Q: What does r2SCAN + T-matrix give for As at the C position (AsC) in 4H-SiC (4H, C(h) site, q = +1) (remark: not checked against measurements; the defect's scattering is probably a little low; a weak resonance can come from the cell's size)?
A: The ν_res for phonon scattering is 5.4 THz.